With HSE06 ΔSCF on r2SCAN+rVV10 geometries, we obtain for a surface Zr atom (bonded to 5 F and 4 O; 2.1 Å below the surface's top heavy atom; one of 3 alike) of fluorinated (-111) face of monoclinic-phase ZrO2 carrying 18.0 fluorine atoms per square nanometer (remark: its lab check passed, but had no case like this; the surface is metastable, as it has a lower form; less sure for a transition metal in a compound) a Zr 3d5/2 relative binding energy (substrate line set to zero) of 1.41 eV. Calculations on a Zr atom (in C9H17N2Zr; bonded to 2 N and 5 C, and to 3 Ir of the surface) of reacted ZrCp(NMe2)3 (split into C9H17N2Zr (on Ir) and C2H6N (on Ir)) on clean Ir(111) (at a coverage of 0.98/nm²) with RPBE ΔSCF on r2SCAN+rVV10 geometries (remark: not checked against measurements; other products may be lower; less sure for a transition metal in a compound) yield a core-level Zr 3d5/2 binding-energy shift (relative to Zr bonded to 3 N and 5 C in gaseous ZrCp(NMe2)3, after adding the adsorbate-free surface's work function) of 0.06 eV. Calculations on a Zr atom (bonded to 4 N, and to 3 Rh of the surface) of intact adsorbed Zr(NMe2)4 on clean Rh(111) (at a coverage of 1.01/nm²) with PBEsol ΔSCF on r2SCAN+rVV10 geometries (remark: not checked against measurements; less sure for a transition metal in a compound) yield a core-level Zr 3d5/2 binding-energy shift (relative to Zr bonded to 4 N in gaseous Zr(NMe2)4, after adding the adsorbate-free surface's work function) of 0.11 eV. Calculations on a Zr atom (bonded to 4 Cl, and to 2 O of the surface) of intact adsorbed ZrCl4 on amorphous SiO2 with 4.1 OH groups/nm² (at a coverage of 0.69/nm²) with r2SCAN ΔSCF on r2SCAN+rVV10 geometries (remark: not checked against measurements; one small patch, and a learned potential made the glass; the surface is metastable, as it has a lower form; less sure for a transition metal in a compound) yield an E_B(Zr 3d5/2) − E_B(Zr 3d5/2 of Zr bonded to 4 Cl in gas-phase ZrCl4) of -1.17 eV, an initial-state component of the Zr 3d5/2 binding energy shift with respect to Zr coordinated by 4 Cl atoms in gaseous ZrCl4 of -0.42 eV and a Zr 3d5/2 core-level shift minus its initial-state part, relative to Zr bonded to 4 Cl in gas-phase ZrCl4 of -0.75 eV. With r2SCAN ΔSCF on r2SCAN+rVV10 geometries, we obtain for a Zr atom (in C6H18N3Zr; bonded to 3 N, and to 3 O of the surface) of reacted ZrCp(NMe2)3 (split into C6H18N3Zr (on Al and O) and C5H5 (on Al)) on clean (0001)-oriented α-Al2O3 surface (at a coverage of 0.73/nm²) (remark: not checked against measurements; other products may be lower; less sure, as electrons probably drifted into a level that the hole pulls down; less sure for a transition metal in a compound) a core-level Zr 3d5/2 binding-energy shift (relative to Zr bonded to 3 N and 5 C in gaseous ZrCp(NMe2)3) of 1.31 eV and a final-state (screening) part of the Zr 3d5/2 shift (relative to Zr bonded to 3 N and 5 C in gaseous ZrCp(NMe2)3) of -0.62 eV. Calculations on a Zr atom (bonded to 12 C) of gaseous bis(cyclopentadienyl)dimethylzirconium (ZrCp2Me2) (isolated molecule) with r2SCAN ΔSCF on r2SCAN+rVV10 geometries (remark: its lab check passed, but lacked some of these elements; less sure for a transition metal in a compound) yield an E_B(Zr 3d5/2) − E_B(Zr 3d5/2 of Zr bonded to 4 Cl in gas-phase ZrCl4) of -3.54 eV, an initial-state component of the Zr 3d5/2 binding energy shift with respect to Zr coordinated by 4 Cl atoms in gaseous ZrCl4 of -2.95 eV and a Zr 3d5/2 core-level shift minus its initial-state part, relative to Zr bonded to 4 Cl in gas-phase ZrCl4 of -0.59 eV. With r2SCAN ΔSCF on r2SCAN+rVV10 geometries, we obtain for a Zr atom (bonded to 3 N and 5 C, and to O of the surface) of intact adsorbed ZrCp(NMe2)3 on bare MgO(100) (coverage 0.71 per nm²) (remark: not checked against measurements; a bond of the surface opens; less sure for a transition metal in a compound) a core-level Zr 3d5/2 binding-energy shift (relative to Zr bonded to 3 N and 5 C in gaseous ZrCp(NMe2)3) of 0.14 eV, an initial-state part of the Zr 3d5/2 shift (relative to Zr bonded to 3 N and 5 C in gaseous ZrCp(NMe2)3) of 1.07 eV and a final-state (screening) part of the Zr 3d5/2 shift (relative to Zr bonded to 3 N and 5 C in gaseous ZrCp(NMe2)3) of -0.93 eV. Calculations on a Zr atom (in C11H24N3Zr; bonded to 3 N and 5 C, and to O of the surface) of reacted ZrCp(NMe2)3 (turned into C11H24N3Zr (with H from the slab, on Ga and O)) on amorphous InGaZnO4 with 6.9 OH groups/nm² (at a coverage of 0.86/nm²) with HSE06 ΔSCF on r2SCAN+rVV10 geometries (remark: not checked against measurements; one small patch, and a learned potential made the glass; the surface is metastable, as it has a lower form; other products may be lower; less sure for a transition metal in a compound) yield a core-level Zr 3d5/2 binding-energy shift (relative to Zr bonded to 3 N and 5 C in gaseous ZrCp(NMe2)3) of 1.10 eV.